First-principles data

tungsten trioxide [P2_1/c, no. 14], (102) surface, against: Si; band alignment (HSE06, as a correction to r2SCAN+rVV10); barrier for electrons from silicon by HSE06 -2.36 eV; barrier for holes from silicon by HSE06 4.47 eV; limiting barrier from silicon by HSE06 -2.36 eV